Simulation summary

r2SCAN run on beta-Cu4BaS3, (150) face, top layer a half layer of Cu, then BaS3, from the bulk band edges finished: CBM depth below vacuum = 3.56 eV
HSE06 run on monoclinic strontium aluminate, (100) face, top layer O, then 2 O, from the bulk band edges finished: CBM depth below vacuum = 1.42 eV
HSE06 run on BeAs2 (C2/c), (001) surface, ending in BeAs over 2 As, from the bulk band edges finished: CBM depth below vacuum = 3.84 eV
r²SCAN+rVV10 run on C10H8Br4CdN2 (P21/c), (001) face, top layer H, then H, from the bulk band edges finished: CBM depth below vacuum = 2.65 eV
r2SCAN run on Ag2B2Se3S (C2), (001) face, top layer Ag, then Se, from the bulk band edges finished: CBM depth below vacuum = 2.95 eV
HSE06 run on FeAsS (P21/c), (001) surface, ending in As over S, from the bulk band edges finished: CBM depth below vacuum = 4.25 eV
r2SCAN run on Ca2Zr7O16 (R-3), (0001) surface, ending in 3 O over 3 Zr, from the bulk band edges finished: CBM depth below vacuum = 2.15 eV
r2SCAN run on Cr2BiAgO8 (I-4), (112) face, top layer O, then O and O, from the bulk band edges finished: CBM depth below vacuum = 5.56 eV
r²SCAN+rVV10 run on BaZnGeSe4 (Ama2), (010) surface, ending in half a plane of Ba over Se, from the bulk band edges finished: CBM depth below vacuum = 2.38 eV
HSE06 run on ZnRhF6 (R-3), (10-11) surface, ending in half a plane of Zn over F, from the bulk band edges finished: CBM depth below vacuum = 7.83 eV
HSE06 run on Ba2GeS4 (Pnma), (101) surface, ending in 2 S over Ba, S and Ge, from the bulk band edges finished: CBM depth below vacuum = 2.11 eV
r²SCAN+rVV10 run on KSn(C2O4)F (P21/c), (101) surface, ending in 2 O (out of 3 O) over SnC, C, O (out of 3 O) and OF, from the bulk band edges finished: CBM depth below vacuum = 3.27 eV
HSE06 run on NdNaS2 (R-3m), (0001) face, top layer a half layer of Na, then S, from the bulk band edges (remark: 4f levels left out) finished: CBM depth below vacuum = 1.14 eV
r²SCAN+rVV10 run on Ag3SbSe2S2 (C2), (001) face, top layer a half layer of Ag, then Se, from the bulk band edges finished: CBM depth below vacuum = 4.98 eV
HSE06 run on Cr2SiO4 (Fddd), (111) surface, ending in Cr over O, from the bulk band edges finished: CBM depth below vacuum = 1.65 eV
HSE06 run on gamma-GaSe (R3m), (0001) surface, ending in Se over Ga, from the bulk band edges finished: CBM depth below vacuum = 3.65 eV [experimental value: GaSe (phase not stated): electron affinity = 3.35 eV]
r2SCAN run on InDy3S6 (Pnnm), (100) face, top layer S, then a half layer of Dy, DyS and 2 S, from the bulk band edges (remark: 4f levels left out) finished: CBM depth below vacuum = 4.55 eV
HSE06 run on SnIn2CaO6 (R3), (11-20) face, top layer O, then O, O and CaIn2Sn, from the bulk band edges finished: CBM depth below vacuum = 4.35 eV
HSE06 run on IrSr2O5 (Pnma), (100) face, top layer SrO2 (out of SrIrO2), then O, Ir (out of SrIrO2) and O, from the bulk band edges finished: CBM depth below vacuum = 4.22 eV
r²SCAN+rVV10 run on Sn2KBr5 (I4/mcm), (102) face, top layer Sn, then Br, from the bulk band edges finished: CBM depth below vacuum = 3.58 eV
r2SCAN run on Mg2(BO3)F (Pnma), (210) surface, ending in O2F over O, from the bulk band edges finished: CBM depth below vacuum = 1.05 eV
r²SCAN+rVV10 run on As5Te7I (Cm), (10-1) surface, ending in I over Te, from the bulk band edges finished: CBM depth below vacuum = 4.49 eV
HSE06 run on VTiO4 (C2/m), (010) face, top layer VTiO4, then VTiO4, from the bulk band edges finished: CBM depth below vacuum = 4.22 eV
r2SCAN run on Zn2SrF6 (P-31m), (10-11) face, top layer F, then F and Zn, from the bulk band edges finished: CBM depth below vacuum = 2.77 eV